DFT results

AlI3 adsorbed on Al/Ir-terminated IrAl(110) precovered with 4.9 I per nm² (1.02 nm² cell) was studied in rev-vdW-DF2 (remark: this method missed its lab check on clean surfaces; it may split as it lands), where its change in adsorbate binding energy from the clean surface (positive = weakened, negative = strengthened) equals 2.31 eV.